yttrium rhodium silicide (YRh6Si4) [P-6m2] by r2SCAN → mean Bader basin volume (Y) 14.1 Å³, mean Bader basin volume (Rh) 16.7 Å³, mean Bader basin volume (Si) 10.9 Å³
titanium tin selenide (TiSn2Se6) [C2/m] by r2SCAN+rVV10 → hole mass (along b) 0.20 m_e, hole mass (at 23° from c) 0.79 m_e, hole mass (at 10° from [101]) 1.7 m_e
TaK3Te3S [R3m] by r2SCAN+rVV10 shifted to the HSE06 gap → calculated onset above band gap 0.02 eV, onset of direct absorption at 10 per μm 2.49 eV, direct absorption at 589 nm 2.7 per μm, efficiency of an ideal solar cell 0.5 μm thick by direct absorption 22.2 %
cesium silver selenide (Cs2Ag2Se3) [C2/c] by r2SCAN+rVV10 → mean Bader basin volume (Cs) 37.3 Å³, mean Bader basin volume (Ag) 24.1 Å³, mean Bader basin volume (Se) 31.7 Å³